Computed values

Crystal & Space group & Method & Remark & Result \\
\hline
NbS4Sn & P3m1, no. 156 & PBE+D3(BJ) & - & V/N 20.6 Å³/atom \\
GaAl2BAs4 & Pmm2 & GGA-PBEsol & - & computed lowest direct bandgap 0.664 eV \\
AlFPbS2 & P4/mmm, no. 123 & GGA-PBEsol & - & computed lowest direct bandgap 0.776 eV \\
GeScGaSe4 & I-4m2 & PET-OMat-S (machine-learned potential) & without LO-TO splitting & highest-frequency Γ mode without LO–TO splitting 244 cm^-1 \\